{"compound": "H-terminated Si(111) with one H per top-layer Si atom", "system": "etch step (*Si)SiBr3 + Br(g) → *Si• + SiBr4(g) (Br• breaking the last Si-Si back bond; once the site has reacted with 2 HBr), simulation cell with a 1.15 nm² cross-section parallel to the surface", "method": "RPBE//r2SCAN+rVV10", "remark": "r2SCAN+rVV10 missed its lab check on barriers; semilocal DFT tends to lower or remove radicals' barriers; the path was followed in a higher electronic state; without the halogen atom's spin-orbit coupling", "relative energy of the transition state, with the separated reactants as zero [eV]": 0.44}
{"compound": "a-SiOCN containing 11 at.% H (Si40O40N18C10H14 cell)", "system": "reaction Si-C + HCl → Si-Cl + H-C of one molecule with one Si-C bond, attacked site SiO_2N_1C_1, representative 1.88 Å bond, leaving C bound to 4 Si at 105°, 111° and 122° to it", "method": "rev-vdW-DF2 on r2SCAN+rVV10 geometries", "remark": "barely checked against measurements; the glass is a bond-switching model; probably about 0.2 eV too low, to judge by coupled cluster on molecules; the highest of 2 saddles; a higher saddle may lie on the way", "saddle-point energy (isolated molecule + pristine glass taken as zero) [eV]": 1.84, "activation energy relative to the molecule's lowest-energy state next to the bond [eV]": 2.27}
{"compound": "phosphosilicate glass with one P to eight Si (modelled as Si32P4O74)", "system": "reaction Si-O + H2S → Si-SH + H-O of one molecule with one Si-O bond, lowest found in a search over such bonds", "method": "r2SCAN on r2SCAN+rVV10 geometries", "remark": "barely checked against measurements; the glass is a bond-switching model; probably about 0.2 eV too low, to judge by coupled cluster on molecules", "saddle-point energy (isolated molecule + pristine glass taken as zero) [eV]": 1.34}
{"compound": "amorphous GeS2", "system": "reaction S-S + NH3 → S-NH2 + H-S of one molecule with one S-S bond, lowest found in a search over such bonds", "method": "r2SCAN+rVV10", "remark": "barely checked against measurements; a learned potential made the glass; probably about 0.2 eV too low, to judge by coupled cluster on molecules", "saddle-point energy (isolated molecule + pristine glass taken as zero) [eV]": 0.43}
{"compound": "amorphous GeSe", "system": "reaction Ge-Ge + CH3OH → Ge-OCH3 + H-Ge of one molecule with one Ge-Ge bond, at one 2.72 Å bond picked as typical, with the attacked Ge bonded to 2 Se and 1 Ge, and the leaving Ge to 2 Se and 2 Ge at angles of 114°, 115° and 127° to the bond", "method": "PBE0-D3(BJ) on r2SCAN+rVV10 geometries", "remark": "barely checked against measurements; a learned potential made the glass; probably about 0.2 eV too low, to judge by coupled cluster on molecules; includes a lasting rearrangement of the glass", "saddle-point energy (isolated molecule + pristine glass taken as zero) [eV]": 2.09}
{"compound": "H-free a-SiO_xC_y with 9 at.% C (cell composition Si42C10O64)", "system": "reaction Si-O + CH3OH → Si-OCH3 + H-O of one molecule with one Si-O bond, attack at Si bearing 3 O and 1 C, leaving O attached to 2 Si with a bond angle of 125°, at one 1.68 Å bond selected for a low-energy product", "method": "PBE0-D3(BJ) on r2SCAN+rVV10 geometries", "remark": "barely checked against measurements; the glass is a bond-switching model; probably about 0.2 eV too low, to judge by coupled cluster on molecules", "saddle-point energy (isolated molecule + pristine glass taken as zero) [eV]": -0.32, "activation energy relative to the molecule's lowest-energy state next to the bond [eV]": 0.24}
{"compound": "amorphous SiO2 with one OH group per six Si atoms (Si36O75H6 model)", "system": "reaction Si-OH + HBr → Si-Br + H2O of one molecule with one Si-OH bond, one 1.62 Å bond chosen for a low-energy saddle point, first coordination shell 4 O around the attacked Si and 1 H + 1 Si around the leaving O, whose bond angle is 124°", "method": "PBE0-D3(BJ) on r2SCAN+rVV10 geometries", "remark": "barely checked against measurements; the glass is a bond-switching model; probably about 0.2 eV too low, to judge by coupled cluster on molecules", "saddle-point energy (isolated molecule + pristine glass taken as zero) [eV]": 0.66, "activation energy relative to the molecule's lowest-energy state next to the bond [eV]": 0.74}
{"compound": "H-terminated Ge(111) with one H per top-layer Ge atom", "system": "etch step (*Ge)2GeI2 + I(g) → (*Ge)GeI3 + *Ge• (I• breaking the Ge-Ge back bond; once the site has reacted with 1 HI), simulation cell with a 1.25 nm² cross-section parallel to the surface", "method": "RPBE//r2SCAN+rVV10", "remark": "r2SCAN+rVV10 missed its lab check on barriers; its electronic state is in doubt; semilocal DFT tends to lower or remove radicals' barriers; without the halogen atom's spin-orbit coupling", "relative energy of the transition state, with the separated reactants as zero [eV]": 0.06}